Formula, Symmetry, Case, Method, Remark, Result
rhombohedral BaLi4As2(10-11), "R-3m, No. 166", 11.4 Å thick film, r2SCAN meta-GGA, -, ionization energy 3.13 eV
monoclinic ordered In0.5Ga0.5AlBSb3, "C2, No. 5", -, DFT-LDA, -, energy of mixing from InAlBSb3 and GaAlBSb3 in the Imm2 structure 3.565 meV/atom
cubic ordered Ta0.5Nb0.5W, "F-43m, No. 216", -, DFT-LDA, -, formation energy -0.08 eV per atom
trigonal Al2Ga4N5As, "P3m1, No. 156", -, GGA-PBEsol, -, density of states within about 0.4 eV of the Fermi level 0.124 states/eV per atom
orthorhombic GaMnZr2Hf3Sb2, "Amm2, No. 38", -, PBEsol+DMFT, -, largest lasting moment of a d shell in the paramagnet 3.571 μB; largest instantaneous moment of a d shell 3.707 μB
monoclinic ordered NbAs0.25P0.75, "Cm, No. 8", -, GGA-PBEsol, -, density of states within about 0.4 eV of the Fermi level 0.274 states/eV per atom
GaCuY2, -, "film, in (110) orientation,, thickness ≈ 7 Å, Au substituted for the outermost Ga", GGA-PBEsol, -, mean distance to the nearest neighbour 2.913 Å; height between the outermost atoms 4.899 Å; distance from a replaced site to the nearest atom of the rest of the film 2.888 Å
monoclinic PbMgSSe, "C2/m, No. 12", -, HSE06 hybrid DFT, -, lattice constant a 13.66 Å; lattice constant b 4.004 Å; lattice constant c 6.906 Å; density 6.106 g/cm³; mean distance to the nearest neighbour 2.757 Å; mean distance from S to its 6 nearest neighbours 2.841 Å
orthorhombic CuRh3Ca2Sb4, "C222, No. 21", -, r2SCAN meta-GGA, -, lattice constant a 6.387 Å; lattice constant b 6.392 Å; lattice constant c 10.49 Å
orthorhombic Cu2MgSiSe4, "Pmn21, No. 31", "Re at the Si position, 1 of 4 replaced", r²SCAN0, -, calculated widest gap near the Fermi level 2.076 eV; calculated gap between filled and empty levels 2.076 eV; net spin moment of the cell 1 μB; largest spin moment on one atom 0.640 μB
tetragonal TiZr2Mg(110), "P4/mmm, No. 123", 6.4 Å thick film, r2SCAN meta-GGA, -, surface energy 1.61 J/m²
trigonal ordered HfSe0.5Te1.5, "P-3m1, No. 164", "Br at the Se position, 1 of 6 replaced", rev-vdW-DF2, -, calculated gap between filled and empty levels 0.000 eV
AgAlO2, Pna21, "Pb substituting for Ag, 1 in 8", optB86b-vdW, doubtful: it includes the strain energy of another functional's geometry, substitution energy -0.68 eV
hexagonal Au3Mg5, "P63/mcm, No. 193", "Li at the Mg position (8-fold site), 1 of 20 replaced", HSE06 hybrid DFT, doubtful, density of states within about 0.4 eV of the Fermi level 0.269 states/eV per atom
Li2O, P42/mnm, "(001) surface, 13.8 Å film", optB88-vdW, -, electron affinity 2.13 eV
tetragonal PdZr2H2(100), "I4/mmm, No. 139", 4.7 Å thick film, HSE06 hybrid DFT, -, work function 4.02 eV